[DFT (PBE)] RhPtZn2 in Fm-3m: magnetic moment = 0.00 μB/atom